Calculated properties

Task: estimate the PBEsol result for YAlO$_{3}$ (R$\bar{3}$) (remark: doubtful).
Answer: CBM effective mass 0.64 m_0

Task: estimate the r2SCAN+D3(BJ) result for BeMg$_{3}$O$_{4}$ (I$\bar{4}$2m).
Answer: CBM effective mass 0.38 m_0

Q: What does r²SCAN give for ZnInGaHfN$_{4}$ (Pm)?
A: The CBM effective mass is 0.20 m_0.

Q: What does r²SCAN give for Sr$_{6}$Al$_{4}$AsP$_{7}$ (P1)?
A: The CBM effective mass is 0.72 m_0.